{"formula": "ZrCu2", "sg": "P6/mmm", "xc": "r2SCAN", "mean Bader basin volume (Zr) [Å³]": 14.4, "mean Bader basin volume (Cu) [Å³]": 15.5}
{"formula": "RbMoH2Cl8", "sg": "P-1", "xc": "r2SCAN+U+rVV10", "nearest neighbours (H–Cl) [Å]": 1.30, "nearest neighbours (Mo–Cl) [Å]": 2.33, "nearest neighbours (Rb–Cl) [Å]": 3.25}
{"formula": "YCuW2O8", "sg": "P-1", "xc": "r2SCAN", "elastic constant (C45) [GPa]": -14.3, "elastic constant (C46) [GPa]": -0.4, "elastic constant (C56) [GPa]": 8.3}
{"formula": "Y2SnF8", "sg": "C2/m", "xc": "r2SCAN", "electrons per atom (filled shells, F 2p)": 5.6, "band centre from the valence band top (filled shells, F 2p) [eV]": -2.67}
{"formula": "Sr2RuN2", "sg": "I4/mmm", "xc": "r2SCAN", "nearest neighbours (Ru–N) [Å]": 1.82, "nearest neighbours (Sr–N) [Å]": 2.70}
{"formula": "Ta2V3Mo6", "sg": "C2/m", "xc": "r2SCAN", "plasma frequency [eV]": 5.13, "rms Fermi velocity [×10⁵ m/s]": 5.09, "resistivity times mean free path [×10⁻¹⁶ Ω m²]": 10.5, "lowest plasma frequency [eV]": 4.45, "highest plasma frequency [eV]": 6.17, "resistivity times mean free path along best axis [×10⁻¹⁶ Ω m²]": 7.51}
{"formula": "C16H10Cl4O6Zn", "sg": "P-1", "xc": "r2SCAN+rVV10", "mean Bader basin volume (Zn) [Å³]": 11.3, "mean Bader basin volume (H) [Å³]": 6.2, "mean Bader basin volume (C) [Å³]": 9.2, "mean Bader basin volume (O) [Å³]": 15.4, "mean Bader basin volume (Cl) [Å³]": 29.1}
{"formula": "Hf2ZrNbO", "sg": "P4/mmm", "xc": "r2SCAN", "absorption of a small sphere in water (400 to 700 nm) [μm²/μm³]": 16, "absorption of a small sphere in water (700 to 1350 nm) [μm²/μm³]": 4.2}
{"formula": "RbH2BrF8", "sg": "C2/m", "xc": "r2SCAN", "electron mass (along a) [m_e]": 13, "electron mass (along b) [m_e]": 20}
{"formula": "Rb2SbO(OH)5", "sg": "P-1", "xc": "r2SCAN shifted to the HSE06 gap", "refractive index at long wavelengths": 1.63, "electronic permittivity": 2.65, "refractive index at 589 nm": 1.64, "birefringence at long wavelengths": 0.037, "birefringence at 589 nm": 0.038, "Abbe number": 56}
{"formula": "TaVMoFe", "sg": "F-43m", "xc": "r2SCAN", "volume [Å³/atom]": 14.6}
{"formula": "EuSn2Br6", "sg": "R-3m", "xc": "r2SCAN+rVV10", "formation energy [eV/atom]": -1.27}
{"formula": "C9H12N2O4", "sg": "P21", "xc": "r2SCAN+rVV10", "hole mass (along [10−1]) [m_e]": 6.8, "hole mass (along b) [m_e]": 18}
{"formula": "Ba3Ta2MoO9", "sg": "P-3m1", "xc": "r2SCAN+U", "electrons per atom (filled shells, Ba 5p)": 5.9, "band centre from the Fermi level (filled shells, Ba 5p) [eV]": -14.36, "electrons per atom (filled shells, Ta 5d)": 2.5, "band centre from the Fermi level (filled shells, Ta 5d) [eV]": -6.70, "electrons per atom (filled shells, Mo 4d)": 4.2, "band centre from the Fermi level (filled shells, Mo 4d) [eV]": -4.89}
{"formula": "cerium oxyselenide (Ce2O2Se)", "sg": "P-3m1", "xc": "r2SCAN", "nearest neighbours (Ce–O) [Å]": 2.38, "nearest neighbours (Ce–Se) [Å]": 3.10}
{"formula": "CuAuBe4", "sg": "F-43m", "xc": "r2SCAN", "colour CIELAB (L*)": 72, "colour CIELAB (a*)": 3, "colour CIELAB (b*)": 9, "colour CIELAB (C*)": 10}
{"formula": "TlCu(SO4)(OH)", "sg": "P21/m", "xc": "r2SCAN+U+rVV10", "sizes of spin moments (with spin-orbit coupling, Cu) [μB]": 0.74, "net spin moment (with spin-orbit coupling) [μB per formula unit]": 1.00}
{"formula": "CaRhIr2Al4", "sg": "R-3m", "xc": "r2SCAN", "field gradient Vzz (Ca) [×10²¹ V/m²]": -1.20, "field gradient's asymmetry (Ca)": 0.00, "quadrupole coupling size (Ca) [MHz]": 1.19, "highest NQR line (Ca) [MHz]": 0.254, "field gradient Vzz (Rh) [×10²¹ V/m²]": 0.51, "field gradient's asymmetry (Rh)": 0.00}
{"formula": "Ba5Au2In", "sg": "I4/mcm", "xc": "r2SCAN", "electrons outside the atoms per formula unit": 0.04}
{"formula": "Cs3SrPu2O9", "sg": "Cm", "xc": "r2SCAN", "volume [Å³/atom]": 17.9}
{"formula": "Y2In", "sg": "P-62m", "xc": "r2SCAN", "plasma frequency [eV]": 2.90, "rms Fermi velocity [×10⁵ m/s]": 3.90, "resistivity times mean free path [×10⁻¹⁶ Ω m²]": 24.5, "lowest plasma frequency [eV]": 1.13, "highest plasma frequency [eV]": 4.76, "resistivity times mean free path along best axis [×10⁻¹⁶ Ω m²]": 9.48}
{"formula": "KAuThSe3", "sg": "Cmcm", "xc": "r2SCAN+rVV10 shifted to the HSE06 gap", "refractive index at 589 nm (along a)": 2.89, "refractive index at 589 nm (along b)": 2.63, "refractive index at 589 nm (along c)": 2.87}
{"formula": "Y2NiAlSi", "sg": "Imm2", "xc": "r2SCAN", "unscreened plasma energy of free electrons [eV]": 3.43, "least unscreened plasma energy over polarisations [eV]": 2.04, "lowest plasmon [eV]": 14.62, "plasmonic quality −ε1/ε2 at 633 nm": 0.24, "sunlight absorbed by an opaque piece [%]": 43, "daylight through a 10 nm film [%]": 32}
{"formula": "SrMg2Au4Zn", "sg": "R-3m", "xc": "r2SCAN", "mean Bader basin volume (Sr) [Å³]": 19.9, "mean Bader basin volume (Mg) [Å³]": 6.2, "mean Bader basin volume (Au) [Å³]": 30.1, "mean Bader basin volume (Zn) [Å³]": 12.1}
{"formula": "HfTiMoRh", "sg": "P4mm", "xc": "r2SCAN", "interband ε2 (3 eV)": 17, "interband ε2 (5 eV)": 13}
{"formula": "Rb4La3UTe8", "sg": "R-3m", "xc": "r2SCAN+rVV10", "hole mass (in the ab plane) [m_e]": 13}
{"formula": "Zr7PS12", "sg": "R-3", "xc": "r2SCAN", "permittivity at 633 nm (ε1)": 12, "permittivity at 633 nm (ε2)": 5.0}
{"formula": "Y5Ru2Sn", "sg": "I4/mcm", "xc": "r2SCAN", "states at the Fermi level [per eV per atom]": 0.77}
{"formula": "K2TlInCl4", "sg": "P2/m", "xc": "r2SCAN+rVV10", "volume [Å³/atom]": 31.2}
{"formula": "C9H7N5", "sg": "P-1", "xc": "r2SCAN+rVV10 shifted to the HSE06 gap", "onset of direct absorption at 1 per μm [eV]": 4.66, "computed onset above band gap [eV]": 0.01, "onset of direct absorption at 10 per μm [eV]": 4.72, "direct absorption at 589 nm [per μm]": 0.00, "efficiency of an ideal solar cell 0.5 μm thick by direct absorption [%]": 0.0}
{"formula": "211 MAX phase Ti2AlC", "xc": "r2SCAN", "field gradient Vzz (Ti) [×10²¹ V/m²]": 2.44, "field gradient's asymmetry (Ti)": 0.00, "quadrupole coupling size (Ti) [MHz]": 14.5, "highest NQR line (Ti) [MHz]": 3.12, "field gradient Vzz (Al) [×10²¹ V/m²]": -4.51, "field gradient's asymmetry (Al)": 0.00}
{"formula": "YHf2Ga2", "sg": "P4/mbm", "xc": "r2SCAN", "field gradient Vzz (Y) [×10²¹ V/m²]": 7.33, "field gradient's asymmetry (Y)": 0.00, "field gradient Vzz (Hf) [×10²¹ V/m²]": -22.1, "field gradient's asymmetry (Hf)": 0.71, "quadrupole coupling size (Hf) [MHz]": 1798, "highest NQR line (Hf) [MHz]": 364}